DFT results

Crystal & System & Theory & Remark & Surface formation energy (mean of both faces, relative to the crystal and free HCl at 0 K) [J/m2] & Energy relative to the bulk rock salt (Fm-3m) phase and free HCl at 0 K [meV per cation] & Energy of adsorption on the initially bare film, per HCl (negative when energetically favoured) [eV] \\
\hline
unsupported MgO(110) film (NaCl structure, Fm-3m, 10 cation layers) & 2×2 lateral supercell (A = 50 Å²), top and bottom surfaces each carrying 2 HCl & r2SCAN on r2SCAN+rVV10 geometries & not checked against measurements & 0.57 & 88.6 & -3.011 \\